Calculated properties

Within r2SCAN meta-GGA, cubic Nb-Fe-Ru compound NbFe2Ru (F-43m, cubic) is found to have an electrons per atom (filled shells, Nb 4d) of 4.2, a band centre from the Fermi level (filled shells, Nb 4d) of -3.13 eV, an electrons per atom (filled shells, Fe 3d) of 6.7, a band centre from the Fermi level (filled shells, Fe 3d) of -2.78 eV, an electrons per atom (filled shells, Ru 4d) of 7.4 and a band centre from the Fermi level (filled shells, Ru 4d) of -3.06 eV.
Fe3NiP2 (Pmc21) was studied in r2SCAN meta-GGA, where its electrons per atom (filled shells, Fe 3d) equals 6.9, its band centre from the Fermi level (filled shells, Fe 3d) equals -2.34 eV, its electrons per atom (filled shells, Ni 3d) equals 8.8, its band centre from the Fermi level (filled shells, Ni 3d) equals -2.20 eV, its electrons per atom (filled shells, P 3p) equals 3.7 and its band centre from the Fermi level (filled shells, P 3p) equals -5.62 eV.
Within r2SCAN+rVV10, KHg2AuBr8 (P-1) is found to have an electrons per atom (filled shells, Br 4p) of 5.4 and a band centre from the valence band top (filled shells, Br 4p) of -1.55 eV.
triclinic FeNa2GeF6 (P1, triclinic) was studied in r2SCAN+U, where its electrons per atom (filled shells, F 2p) equals 5.7 and its band centre from the valence band top (filled shells, F 2p) equals -4.94 eV.
Cs2PbSe2S (C2/m) was studied in r2SCAN+rVV10, where its electrons per atom (filled shells, Cs 5p) equals 6.0, its band centre from the valence band top (filled shells, Cs 5p) equals -7.52 eV, its electrons per atom (filled shells, Pb 6s) equals 1.4, its band centre from the valence band top (filled shells, Pb 6s) equals -8.28 eV, its electrons per atom (filled shells, Pb 6p) equals 2.0 and its electrons per atom (filled shells, Se 4p) equals 4.9.
Within r2SCAN meta-GGA, InAlRuO6 (P-31c) is found to have an electrons per atom (filled shells, Ru 4d) of 5.4, a band centre from the Fermi level (filled shells, Ru 4d) of -4.72 eV, an electrons per atom (filled shells, O 2p) of 4.9 and a band centre from the Fermi level (filled shells, O 2p) of -3.19 eV.
monoclinic NbCsOBr4 (C2, monoclinic) was studied in r2SCAN+rVV10, where its electrons per atom (filled shells, Cs 5p) equals 6.0, its band centre from the valence band top (filled shells, Cs 5p) equals -6.68 eV, its electrons per atom (filled shells, Nb 4d) equals 3.0, its band centre from the valence band top (filled shells, Nb 4d) equals -3.07 eV, its electrons per atom (filled shells, O 2p) equals 4.6 and its band centre from the valence band top (filled shells, O 2p) equals -3.29 eV.
monoclinic NaTlCa2Cl8 (sodium thallium calcium chloride) (P2/m, monoclinic) was studied in r2SCAN+rVV10, where its electrons per atom (filled shells, Tl 6s) equals 1.0, its band centre from the valence band top (filled shells, Tl 6s) equals -5.80 eV, its electrons per atom (filled shells, Tl 6p) equals 1.3, its electrons per atom (filled shells, Cl 3p) equals 5.6 and its band centre from the valence band top (filled shells, Cl 3p) equals -1.17 eV.
Within r2SCAN meta-GGA, rhombohedral Sc-Rh-Pt-Au compound Sc4Rh2PtAu (R-3m, rhombohedral) is found to have an electrons per atom (filled shells, Sc 3d) of 1.8, a band centre from the Fermi level (filled shells, Sc 3d) of -2.71 eV, an electrons per atom (filled shells, Rh 4d) of 8.5, a band centre from the Fermi level (filled shells, Rh 4d) of -2.60 eV, an electrons per atom (filled shells, Pt 5d) of 9.0 and a band centre from the Fermi level (filled shells, Pt 5d) of -4.09 eV.
Within r2SCAN meta-GGA, orthorhombic Pd-Pt-Al compound Pd3Pt3Al2 (Pmmm, orthorhombic) is found to have an electrons per atom (filled shells, Pd 4d) of 9.3, a band centre from the Fermi level (filled shells, Pd 4d) of -3.07 eV, an electrons per atom (filled shells, Pt 5d) of 9.0, a band centre from the Fermi level (filled shells, Pt 5d) of -3.30 eV, an electrons per atom (filled shells, Al 3p) of 2.0 and a band centre from the Fermi level (filled shells, Al 3p) of -4.46 eV.
tetragonal Y8Ge5Sb (I-4, tetragonal) was studied in r2SCAN meta-GGA, where its electrons per atom (filled shells, Y 4d) equals 2.0, its band centre from the Fermi level (filled shells, Y 4d) equals -2.47 eV, its electrons per atom (filled shells, Ge 4s) equals 1.4, its band centre from the Fermi level (filled shells, Ge 4s) equals -8.46 eV, its electrons per atom (filled shells, Ge 4p) equals 3.2 and its band centre from the Fermi level (filled shells, Ge 4p) equals -2.18 eV.
Within r2SCAN meta-GGA, monoclinic Co-Ir compound CoIr (C2/m, monoclinic) is found to have an electrons per atom (filled shells, Co 3d) of 7.6, a band centre from the Fermi level (filled shells, Co 3d) of -2.74 eV, an electrons per atom (filled shells, Ir 5d) of 8.0 and a band centre from the Fermi level (filled shells, Ir 5d) of -3.64 eV.
Within r2SCAN meta-GGA, Sr2HfTaO6 (Fm-3m) is found to have an electrons per atom (filled shells, Hf 5d) of 2.0, a band centre from the Fermi level (filled shells, Hf 5d) of -6.84 eV, an electrons per atom (filled shells, Ta 5d) of 2.7, a band centre from the Fermi level (filled shells, Ta 5d) of -6.79 eV, an electrons per atom (filled shells, O 2p) of 5.1 and a band centre from the Fermi level (filled shells, O 2p) of -6.65 eV.
Within r2SCAN+rVV10, monoclinic TlAgLaCl5 (thallium silver lanthanum chloride) (C2/c, monoclinic) is found to have an electrons per atom (filled shells, Tl 6s) of 1.9, a band centre from the valence band top (filled shells, Tl 6s) of -3.23 eV, an electrons per atom (filled shells, Tl 6p) of 0.7, an electrons per atom (filled shells, Ag 4d) of 9.9, a band centre from the valence band top (filled shells, Ag 4d) of -1.68 eV and an electrons per atom (filled shells, La 5d) of 1.5.
Within r2SCAN meta-GGA, tetragonal Mg-Au-Al compound MgAu2Al (P4/mmm, tetragonal) is found to have an electrons per atom (filled shells, Au 5d) of 9.7, a band centre from the Fermi level (filled shells, Au 5d) of -5.61 eV, an electrons per atom (filled shells, Al 3p) of 2.7 and a band centre from the Fermi level (filled shells, Al 3p) of -4.42 eV.
Within r2SCAN meta-GGA, Cd2InPaO6 (R3) is found to have an electrons per atom (filled shells, Cd 4d) of 9.9, a band centre from the valence band top (filled shells, Cd 4d) of -6.54 eV, an electrons per atom (filled shells, In 5s) of 0.6, a band centre from the valence band top (filled shells, In 5s) of -4.81 eV, an electrons per atom (filled shells, In 5p) of 0.7 and a band centre from the valence band top (filled shells, In 5p) of -3.15 eV.